When Si substituting for In in CaInB2O6 in R-3 (1 in 4) is calculated with r2SCAN+SOC, the substitution energy is -4.05 eV.
We ran PET-MAD-S 1.6 (machine-learned potential) on a Nb(W) center in Ti₂WHfO₈ in No. 115 (on 1 of 4 sublattice sites) and found that its substitution energy is -2.44 eV.